First-principles data

Crystal & Space group & Method & Color coordinate L* & CIE a* & CIELAB b* (+ yellow, − blue) & Chroma (C*$_{ab}$) \\
\hline
tetragonal Co$_{2}$MnGa & P4/mmm, tetragonal & DFT-r2SCAN & 74 & 4 & -6 & 7 \\